{"formula": "cubic BaBi3", "sg": "Pm-3m, no. 221", "xc": "r²SCAN", "calculated density [g cm⁻³]": 9.31, "energy relative to competing phases [meV/atom]": 74, "cohesive energy of the solid [eV per atom]": 2.74, "DOS at the Fermi level [per eV per atom]": 0.52}
{"formula": "cubic Sr4Zn3Si20", "sg": "Pm-3n, no. 223", "xc": "r²SCAN", "calculated density [g cm⁻³]": 3.34, "energy relative to competing phases [meV/atom]": 32, "cohesive energy of the solid [eV per atom]": 4.09, "DOS at the Fermi level [per eV per atom]": 0.15}